Relaxed structures from a DFT study of Cd on Al's site at the Sb core of the 90° Shockley partial in AlSb (F-43m)

They can include metastable forms and reference structures, such as a clean host or a free molecule. Learned potentials proposed many of the starting structures, and made any amorphous part.

The defect in the dipole's cell (Al287CdSb288, charge -1), relaxed in r2SCAN:
576
Lattice="21.3824 -21.4636 0.0156 23.9224 21.4636 -0.0279 0 0 17.4789" pbc="T T T"
Sb 22.248 -18.337 0.011
Al 24.757 -17.45 0.025
Sb 24.648 -14.786 0.024
Sb 17.075 -14.739 0.01
Al 27.126 -13.821 0.007
Sb 11.943 -11.173 0.03
Sb 27.121 -11.157 0.014
Al 14.481 -10.261 0.005
Al 22.117 -10.296 0.015
Sb 29.622 -7.62 -0.001
Al 32.13 -6.758 0.023
Al 9.374 -6.667 0.018
Sb 32.193 -4.079 0.023
Sb 9.28 -3.99 0.019
Sb 17.228 -4.015 -0.002
Sb 24.779 -4.025 0.002
Al 4.175 -3.117 0.014
Al 19.789 -3.106 0.01
Sb 20.164 -0.447 0.005
Al 1.231 0.457 0.026
Sb 23.027 3.131 0.001
Sb 38.588 3.091 0.014
Sb 15.638 3.261 -0.008
Al 25.563 4.042 0
Al 41.115 4.047 -0.01
Al 18.128 4.084 0.003
Sb 18.203 6.74 0.007
Sb 25.686 6.717 0.003
Sb 33.323 6.653 0.038
Al 20.703 7.618 0.001
Al 28.222 7.604 0.008
Al 35.868 7.581 0.004
Sb 13.217 10.249 -0.016
Sb 20.727 10.285 0.006
Sb 28.263 10.285 0.003
Al 15.718 11.118 0.028
Al 23.229 11.19 -0.003
Al 30.796 11.179 0.017
Sb 23.188 13.865 -0.006
Sb 30.772 13.864 -0.002
Al 18.182 14.672 -0.008
Al 25.699 14.764 -0.009
Sb 25.582 17.439 -0.019
Al 20.546 18.317 -0.017
Sb 3.782 -0.453 0.094
Al 8.663 0.429 0.062
Al 33.299 3.949 0.092
Sb 15.691 13.778 0.075
Al 34.712 -3.281 0.216
Al 15.101 0.671 0.318
Sb 35.246 -0.67 0.737
Al 12.736 0.659 1.4
Sb 37.892 -0.663 1.936
Sb 13.325 -3.891 2.02
Al 13.267 -6.596 2.118
Sb 31.341 -0.504 2.13
Al 26.47 0.464 2.108
Sb 11.944 3.168 2.056
Al 7.073 4.073 2.141
Al 14.388 4.148 2.149
Al 9.481 7.627 2.122
Sb 18.49 -18.316 2.194
Al 21.007 -17.413 2.197
Sb 20.877 -14.742 2.192
Sb 28.373 -14.73 2.171
Al 15.76 -13.882 2.196
Al 23.396 -13.856 2.192
Sb 15.751 -11.18 2.19
Sb 23.348 -11.182 2.206
Sb 30.846 -11.185 2.174
Al 33.359 -10.364 2.186
Al 18.301 -10.282 2.188
Al 25.858 -10.285 2.19
Al 10.688 -10.229 2.217
Sb 33.338 -7.715 2.188
Sb 18.336 -7.59 2.201
Sb 25.879 -7.609 2.185
Sb 10.71 -7.517 2.201
Al 20.885 -6.707 2.185
Al 28.39 -6.73 2.181
Sb 5.495 -3.995 2.207
Sb 21.011 -4.021 2.2
Sb 28.491 -4.049 2.18
Al 38.258 -3.305 2.192
Al 31 -3.182 2.202
Al 15.973 -3.069 2.161
Al 23.555 -3.116 2.183
Al 8.024 -3.043 2.243
Sb 23.911 -0.446 2.168
Al 19.043 0.455 2.224
Al 42.794 0.482 2.154
Sb 4.617 3.101 2.189
Sb 19.295 3.128 2.192
Sb 26.835 3.129 2.172
Al 37.184 3.901 2.196
Al 21.804 4.031 2.19
Al 29.412 4.001 2.182
Sb 37.135 6.619 2.181
Sb 21.925 6.706 2.188
Sb 29.502 6.69 2.186
Sb 14.454 6.79 2.183
Al 16.964 7.609 2.192
Al 24.438 7.617 2.188
Al 32.058 7.567 2.232
Sb 16.977 10.265 2.207
Sb 24.481 10.296 2.185
Sb 32.085 10.274 2.204
Al 19.472 11.161 2.19
Al 27.001 11.197 2.185
Sb 19.43 13.829 2.191
Sb 26.979 13.878 2.18
Al 21.92 14.744 2.18
Al 29.505 14.787 2.185
Sb 21.801 17.417 2.168
Al 24.29 18.333 2.165
Sb 23.93 21.003 2.172
Al 35.83 -6.861 2.302
Sb 16.553 -0.448 2.256
Al 5.11 0.451 2.256
Sb 34.535 3.038 2.326
Sb 35.794 -4.209 2.429
Sb 7.711 -0.372 2.413
Al 33.787 0.457 2.66
Sb 12.775 -0.405 3.934
Al 38.906 0.461 4.238
Sb 14.51 -7.518 4.34
Al 12.169 -3.002 4.264
Sb 27.589 -0.457 4.331
Sb 41.491 -0.457 4.277
Al 30.093 0.46 4.259
Sb 15.554 3.112 4.313
Al 41.111 4.037 4.344
Al 10.745 4.113 4.267
Sb 10.729 6.769 4.293
Al 20.548 18.339 4.346
Sb 22.259 -18.333 4.382
Al 24.764 -17.436 4.384
Sb 24.636 -14.768 4.377
Sb 17.072 -14.749 4.377
Al 19.608 -13.854 4.378
Al 27.134 -13.87 4.371
Sb 11.96 -11.182 4.389
Sb 19.568 -11.176 4.376
Sb 27.085 -11.203 4.371
Al 22.1 -10.29 4.375
Al 29.587 -10.334 4.358
Al 14.492 -10.229 4.366
Sb 29.574 -7.678 4.367
Sb 22.129 -7.609 4.373
Al 32.092 -6.9 4.373
Al 17.08 -6.661 4.385
Al 24.65 -6.711 4.37
Al 9.455 -6.541 4.391
Sb 32.088 -4.262 4.364
Sb 39.484 -4.101 4.405
Sb 17.172 -3.97 4.395
Sb 24.775 -4.032 4.366
Sb 9.485 -3.811 4.394
Al 4.147 -3.136 4.381
Al 19.764 -3.107 4.382
Al 27.295 -3.133 4.362
Sb 3.777 -0.469 4.375
Al 15.275 0.424 4.412
Al 1.255 0.465 4.356
Al 22.71 0.456 4.39
Sb 23.042 3.126 4.369
Sb 30.663 3.094 4.393
Sb 38.565 3.119 4.362
Sb 8.251 3.251 4.357
Al 18.052 4.016 4.366
Al 25.578 4.035 4.359
Sb 33.322 6.643 4.443
Sb 18.168 6.689 4.376
Sb 25.701 6.718 4.365
Al 13.22 7.639 4.366
Al 20.673 7.586 4.37
Al 28.236 7.617 4.366
Al 35.873 7.57 4.374
Sb 13.222 10.287 4.373
Sb 20.711 10.258 4.371
Sb 28.286 10.308 4.366
Al 15.736 11.108 4.402
Al 23.213 11.173 4.37
Al 30.821 11.227 4.376
Sb 15.714 13.757 4.446
Sb 23.176 13.849 4.365
Sb 30.838 13.932 4.364
Al 18.185 14.693 4.386
Al 25.685 14.749 4.362
Sb 25.562 17.422 4.351
Sb 20.153 -0.443 4.454
Al 33.288 3.936 4.511
Al 34.508 -3.306 4.606
Al 8.828 0.661 4.697
Sb 34.006 -0.684 5.144
Al 11.188 0.649 5.783
Sb 31.348 -0.674 6.311
Sb 11.917 3.162 6.436
Sb 23.337 -11.193 6.548
Sb 30.85 -11.188 6.535
Sb 15.772 -11.148 6.548
Al 13.263 -6.597 6.547
Sb 13.315 -3.889 6.538
Al 30.952 -3.306 6.537
Sb 37.9 -0.509 6.473
Al 26.455 0.48 6.54
Al 42.778 0.467 6.467
Al 14.408 4.035 6.512
Al 21.792 4.018 6.548
Sb 14.439 6.704 6.533
Al 9.488 7.616 6.493
Al 24.435 7.603 6.549
Sb 26.967 13.858 6.545
Al 21.921 14.749 6.548
Al 29.491 14.76 6.544
Sb 21.804 17.427 6.534
Al 24.295 18.342 6.535
Sb 23.955 21.017 6.51
Sb 18.466 -18.328 6.561
Al 20.991 -17.427 6.567
Sb 20.866 -14.753 6.569
Sb 28.371 -14.724 6.57
Al 23.388 -13.868 6.565
Al 15.803 -13.836 6.564
Al 18.32 -10.272 6.568
Al 25.847 -10.301 6.554
Al 33.352 -10.334 6.571
Al 10.689 -10.235 6.569
Sb 33.334 -7.683 6.584
Sb 18.353 -7.589 6.555
Sb 25.859 -7.628 6.56
Sb 10.709 -7.523 6.57
Al 35.838 -6.852 6.64
Al 28.371 -6.768 6.555
Al 20.898 -6.708 6.566
Sb 28.44 -4.1 6.556
Sb 5.468 -4.029 6.558
Sb 21.024 -4.028 6.553
Al 38.22 -3.191 6.567
Al 7.984 -3.067 6.56
Al 23.567 -3.122 6.556
Al 15.93 -3.037 6.602
Sb 23.935 -0.455 6.564
Al 4.895 0.44 6.601
Al 18.829 0.461 6.617
Sb 4.611 3.111 6.552
Sb 19.269 3.119 6.552
Sb 26.817 3.144 6.554
Al 29.377 4.033 6.552
Al 37.279 4.022 6.582
Al 7.077 4.08 6.568
Sb 21.919 6.697 6.553
Sb 29.49 6.715 6.559
Sb 37.194 6.706 6.558
Al 16.941 7.58 6.563
Al 32.04 7.598 6.597
Sb 16.969 10.242 6.587
Sb 24.476 10.282 6.552
Sb 32.078 10.296 6.566
Al 19.468 11.136 6.558
Al 26.997 11.179 6.551
Sb 19.44 13.802 6.556
Sb 35.807 -4.199 6.718
Sb 7.382 -0.45 6.655
Sb 34.74 3.089 6.701
Sb 16.222 -0.364 6.77
Al 35.47 0.502 7.023
Sb 11.154 -0.434 8.297
Al 11.8 -3.032 8.627
Al 30.352 0.455 8.615
Al 39.151 0.45 8.606
Al 10.752 4.099 8.632
Al 24.757 -17.45 8.744
Sb 24.648 -14.786 8.736
Al 27.126 -13.821 8.739
Sb 27.122 -11.157 8.728
Al 14.482 -10.261 8.729
Al 22.116 -10.296 8.743
Al 29.623 -10.291 8.716
Sb 14.542 -7.567 8.707
Sb 29.622 -7.62 8.741
Sb 39.476 -4.13 8.724
Sb 17.228 -4.015 8.734
Sb 24.779 -4.025 8.746
Al 19.789 -3.106 8.733
Al 27.304 -3.119 8.738
Sb 27.762 -0.456 8.661
Sb 41.655 -0.466 8.686
Sb 20.164 -0.447 8.73
Al 22.692 0.465 8.722
Sb 8.309 3.117 8.724
Sb 23.027 3.131 8.737
Sb 30.694 3.114 8.71
Sb 15.638 3.261 8.733
Al 25.563 4.042 8.737
Al 41.115 4.047 8.733
Al 18.128 4.085 8.743
Sb 18.203 6.74 8.748
Sb 25.686 6.717 8.741
Sb 10.716 6.753 8.679
Al 13.221 7.597 8.716
Al 20.703 7.618 8.741
Al 28.222 7.604 8.747
Al 35.868 7.582 8.741
Sb 13.217 10.249 8.728
Sb 20.727 10.285 8.747
Sb 28.263 10.285 8.742
Al 23.229 11.19 8.737
Sb 23.188 13.865 8.734
Sb 30.772 13.864 8.738
Al 18.182 14.672 8.732
Al 25.699 14.764 8.731
Sb 25.582 17.439 8.721
Al 20.546 18.317 8.722
Sb 22.248 -18.337 8.755
Sb 17.075 -14.739 8.754
Al 19.609 -13.841 8.761
Sb 11.944 -11.173 8.757
Sb 19.57 -11.162 8.761
Sb 22.124 -7.606 8.759
Al 32.13 -6.759 8.762
Al 9.374 -6.668 8.759
Al 17.105 -6.695 8.75
Al 24.646 -6.711 8.753
Sb 32.193 -4.08 8.761
Sb 9.28 -3.99 8.76
Al 4.175 -3.117 8.755
Sb 3.782 -0.453 8.834
Al 8.664 0.429 8.803
Al 1.23 0.457 8.766
Sb 38.588 3.092 8.754
Al 33.299 3.949 8.83
Sb 33.323 6.653 8.775
Al 15.718 11.118 8.77
Al 30.796 11.179 8.756
Sb 15.691 13.778 8.815
Al 34.712 -3.281 8.955
Al 15.101 0.672 9.059
Sb 35.245 -0.67 9.475
Al 12.736 0.66 10.142
Sb 37.891 -0.667 10.672
Sb 13.328 -3.892 10.759
Al 26.47 0.469 10.846
Sb 11.943 3.169 10.798
Sb 18.489 -18.319 10.936
Al 21.004 -17.403 10.939
Sb 20.879 -14.736 10.943
Sb 28.364 -14.725 10.911
Al 15.752 -13.885 10.939
Al 23.406 -13.853 10.905
Sb 15.722 -11.184 10.915
Sb 23.391 -11.215 10.855
Sb 30.83 -11.181 10.909
Al 33.346 -10.365 10.924
Al 18.268 -10.294 10.948
Al 25.855 -10.296 10.903
Sb 33.335 -7.716 10.928
Sb 18.344 -7.596 10.945
Sb 25.874 -7.614 10.935
Sb 10.711 -7.517 10.94
Al 20.887 -6.674 10.948
Al 28.381 -6.732 10.922
Al 13.269 -6.598 10.859
Sb 5.495 -3.994 10.947
Sb 21.003 -3.993 10.924
Sb 28.492 -4.049 10.921
Al 38.257 -3.309 10.93
Al 31 -3.182 10.941
Al 15.977 -3.07 10.901
Al 23.553 -3.108 10.926
Sb 31.341 -0.504 10.869
Sb 23.911 -0.439 10.904
Al 42.793 0.481 10.893
Sb 4.609 3.114 10.923
Sb 19.297 3.123 10.929
Sb 26.835 3.133 10.91
Al 37.179 3.897 10.935
Al 21.806 4.03 10.928
Al 29.413 4.003 10.92
Al 7.068 4.078 10.88
Al 14.387 4.148 10.89
Sb 37.128 6.615 10.918
Sb 21.926 6.705 10.927
Sb 29.503 6.692 10.924
Sb 14.453 6.79 10.925
Al 9.473 7.63 10.859
Al 16.963 7.608 10.933
Al 24.438 7.617 10.927
Sb 16.975 10.264 10.95
Sb 24.482 10.296 10.925
Sb 32.088 10.275 10.94
Al 19.47 11.161 10.931
Al 27.003 11.197 10.926
Sb 19.429 13.829 10.931
Sb 26.979 13.878 10.92
Al 21.92 14.743 10.92
Al 29.506 14.788 10.925
Sb 21.8 17.416 10.908
Al 24.289 18.333 10.905
Sb 23.93 21.003 10.913
Al 10.692 -10.23 10.952
Al 35.827 -6.863 11.041
Al 8.023 -3.041 10.984
Sb 16.554 -0.448 10.994
Al 19.046 0.449 10.957
Al 5.106 0.461 10.993
Al 32.059 7.568 10.97
Sb 34.531 3.036 11.064
Sb 35.793 -4.21 11.168
Sb 7.707 -0.369 11.153
Al 33.787 0.456 11.398
Sb 12.777 -0.406 12.675
Al 12.172 -3.003 13.004
Sb 41.488 -0.459 13.016
Al 38.899 0.45 12.977
Al 30.099 0.468 12.998
Al 10.739 4.117 13.006
Sb 10.721 6.773 13.033
Sb 22.257 -18.329 13.122
Al 24.758 -17.42 13.124
Sb 17.049 -14.779 13.116
Sb 24.623 -14.755 13.117
Al 19.568 -13.853 13.117
Al 27.122 -13.861 13.11
Sb 11.954 -11.183 13.129
Sb 19.469 -11.212 13.115
Sb 27.066 -11.196 13.11
Cd 22.087 -10.289 13.116
Al 29.568 -10.335 13.097
Al 14.486 -10.232 13.105
Sb 29.57 -7.678 13.106
Sb 14.512 -7.52 13.08
Sb 22.137 -7.513 13.112
Al 32.087 -6.9 13.113
Al 17.084 -6.664 13.124
Al 24.638 -6.675 13.109
Al 9.456 -6.541 13.13
Sb 32.088 -4.262 13.103
Sb 39.483 -4.102 13.145
Sb 17.175 -3.972 13.134
Sb 24.794 -4.002 13.105
Sb 9.486 -3.81 13.133
Al 4.147 -3.129 13.12
Al 19.766 -3.101 13.122
Al 27.306 -3.113 13.102
Sb 3.777 -0.461 13.115
Sb 27.596 -0.443 13.071
Al 1.254 0.47 13.095
Al 22.711 0.459 13.129
Sb 15.556 3.111 13.053
Sb 23.043 3.129 13.109
Sb 30.665 3.099 13.133
Sb 38.549 3.103 13.101
Sb 8.244 3.255 13.097
Al 18.055 4.01 13.105
Al 25.579 4.037 13.099
Al 41.093 4.018 13.084
Sb 18.169 6.684 13.116
Sb 25.703 6.72 13.105
Al 13.214 7.639 13.105
Al 20.674 7.585 13.11
Al 28.238 7.618 13.106
Al 35.871 7.569 13.114
Sb 13.21 10.288 13.113
Sb 20.712 10.257 13.11
Sb 28.29 10.309 13.105
Al 15.727 11.106 13.142
Al 23.214 11.173 13.11
Al 30.827 11.227 13.116
Sb 23.177 13.849 13.104
Sb 30.84 13.932 13.104
Al 18.183 14.692 13.126
Al 25.686 14.751 13.101
Sb 25.563 17.424 13.091
Al 20.546 18.338 13.086
Sb 20.154 -0.437 13.193
Al 15.278 0.423 13.152
Sb 33.32 6.643 13.182
Sb 15.711 13.755 13.186
Al 34.507 -3.308 13.345
Al 33.288 3.938 13.25
Al 8.826 0.666 13.436
Sb 34.007 -0.685 13.882
Al 11.187 0.651 14.519
Sb 31.349 -0.673 15.05
Sb 37.898 -0.514 15.216
Al 42.777 0.466 15.206
Sb 11.915 3.164 15.172
Al 14.408 4.035 15.25
Al 9.48 7.619 15.234
Sb 23.954 21.017 15.249
Sb 18.465 -18.331 15.298
Al 20.987 -17.417 15.304
Sb 20.867 -14.746 15.298
Sb 28.362 -14.718 15.31
Al 23.397 -13.866 15.33
Al 15.795 -13.838 15.299
Sb 15.743 -11.151 15.302
Sb 30.833 -11.185 15.28
Al 18.286 -10.284 15.287
Al 25.843 -10.311 15.318
Al 33.339 -10.335 15.313
Al 10.693 -10.235 15.313
Sb 33.331 -7.684 15.323
Sb 18.361 -7.595 15.29
Sb 25.854 -7.632 15.288
Sb 10.71 -7.523 15.31
Al 28.361 -6.77 15.293
Al 20.9 -6.675 15.282
Al 13.264 -6.6 15.285
Sb 28.442 -4.1 15.293
Sb 5.468 -4.028 15.296
Sb 21.016 -4 15.308
Sb 13.318 -3.891 15.278
Al 30.952 -3.306 15.277
Al 38.218 -3.195 15.308
Al 7.984 -3.064 15.298
Al 23.565 -3.114 15.292
Al 15.934 -3.038 15.34
Sb 23.935 -0.448 15.306
Al 4.893 0.451 15.342
Al 26.455 0.485 15.28
Sb 4.603 3.124 15.296
Sb 19.271 3.115 15.295
Sb 26.818 3.148 15.295
Al 21.794 4.017 15.289
Al 29.379 4.035 15.293
Al 37.274 4.019 15.322
Al 7.072 4.086 15.309
Sb 14.438 6.704 15.271
Sb 21.92 6.696 15.293
Sb 29.491 6.716 15.3
Sb 37.187 6.702 15.299
Al 16.94 7.578 15.301
Al 24.436 7.603 15.289
Al 32.041 7.599 15.338
Sb 16.967 10.241 15.324
Sb 24.478 10.282 15.291
Sb 32.081 10.296 15.308
Al 19.467 11.136 15.296
Al 26.999 11.18 15.29
Sb 19.439 13.801 15.295
Sb 26.968 13.859 15.284
Al 21.92 14.749 15.287
Al 29.492 14.761 15.282
Sb 21.803 17.427 15.274
Al 24.295 18.342 15.274
Sb 23.379 -11.229 15.378
Al 35.835 -6.853 15.379
Sb 7.38 -0.446 15.393
Al 18.833 0.456 15.362
Sb 34.736 3.086 15.442
Sb 35.805 -4.2 15.458
Sb 16.224 -0.365 15.51
Al 35.469 0.5 15.763
Sb 11.153 -0.434 17.033
Al 39.151 0.45 17.345
Sb 14.543 -7.567 17.449
Al 11.8 -3.031 17.364
Sb 27.762 -0.456 17.4
Sb 41.655 -0.466 17.427
Al 30.352 0.455 17.353
Al 10.752 4.1 17.37
Sb 10.716 6.753 17.415
Al 19.609 -13.841 17.485
Sb 19.57 -11.162 17.48
Al 29.622 -10.29 17.476
Sb 22.124 -7.607 17.477
Al 17.105 -6.696 17.472
Al 24.646 -6.711 17.476
Sb 39.476 -4.13 17.465
Al 27.304 -3.12 17.473
Al 22.692 0.465 17.465
Sb 8.309 3.118 17.461
Sb 30.694 3.114 17.451
Al 13.221 7.597 17.454
